According to HSE06, ZrSc₃In₂Al₂ in I4mm, tetragonal has a polycrystalline longitudinal sound velocity of 5.526 km s⁻¹, an isotropic aggregate V_S of 3.279 km s⁻¹ and an elastic Debye temperature θ_D of 393.5 K. At the PBEsol level, Ba₂SrPd₆Sn₃ in C2/m, monoclinic shows a polycrystalline longitudinal sound velocity of 3.509 km s⁻¹, an isotropic aggregate V_S of 1.821 km s⁻¹ and an elastic Debye temperature θ_D of 208.8 K. At the PET-OMAD-S (machine-learned potential) level, Pd₃In in Pm-3m, cubic shows a polycrystalline longitudinal sound velocity of 4.306 km s⁻¹, an isotropic aggregate V_S of 1.926 km s⁻¹ and an elastic Debye temperature θ_D of 258.6 K. At the EAM (force field) level, Ti₅Mo₃ in Im-3m, cubic shows a polycrystalline longitudinal sound velocity of 6.138 km s⁻¹, an isotropic aggregate V_S of 3.257 km s⁻¹ and an elastic Debye temperature θ_D of 423.9 K. According to PET-OMAD-S (machine-learned potential), AgCuAl₆ in Fm-3m, cubic has a polycrystalline longitudinal sound velocity of 5.634 km s⁻¹, an isotropic aggregate V_S of 2.788 km s⁻¹ and an elastic Debye temperature θ_D of 374.9 K. At the PET-OMat-S (machine-learned potential) level, GaAlB₂As₂P₂ in Pm, monoclinic shows a polycrystalline longitudinal sound velocity of 6.660 km s⁻¹, an isotropic aggregate V_S of 3.933 km s⁻¹ and an elastic Debye temperature θ_D of 501.2 K. According to PBEsol, TaVAl in Imma has a polycrystalline longitudinal sound velocity of 5.824 km s⁻¹, an isotropic aggregate V_S of 3.300 km s⁻¹ and an elastic Debye temperature θ_D of 441.8 K. At the PBEsol level, AlGa3N4 in Cm shows a polycrystalline longitudinal sound velocity of 7.894 km s⁻¹, an isotropic aggregate V_S of 4.500 km s⁻¹ and an elastic Debye temperature θ_D of 666.8 K. According to PBEsol, K₆B₂Sb₂AsP in P1, triclinic has a polycrystalline longitudinal sound velocity of 3.154 km s⁻¹, an isotropic aggregate V_S of 1.637 km s⁻¹ and an elastic Debye temperature θ_D of 170.8 K. According to GFN1-xTB (tight binding), AlInGa₄PAs₅ in Pmm2, orthorhombic has a polycrystalline longitudinal sound velocity of 4.496 km s⁻¹, an isotropic aggregate V_S of 2.366 km s⁻¹ and an elastic Debye temperature θ_D of 274.9 K. According to PET-MAD-S 1.6+D3(BJ) (machine-learned potential), TaRuBi in F-43m has a polycrystalline longitudinal sound velocity of 4.422 km s⁻¹, an isotropic aggregate V_S of 2.042 km s⁻¹ and an elastic Debye temperature θ_D of 252.3 K. According to HSE06, Mg2Zn4Se4STe in P1 has a polycrystalline longitudinal sound velocity of 4.438 km s⁻¹, an isotropic aggregate V_S of 2.293 km s⁻¹ and an elastic Debye temperature θ_D of 262.9 K.